{"compound": "InAlP₂ (P-4m2) at a substitutional Mg doping level of 1.4×10²¹/cm³ (12.5% of Al positions)", "system": "ordered alloy, neutral dopants in a periodic supercell, undoped r2SCAN lattice parameters, without SOC", "method": "r2SCAN meta-GGA", "remark": "not checked against measurements", "Fermi energy measured down from the top of the valence band in the dopant-free host with as many holes and a uniform neutralizing background [eV]": 0.294}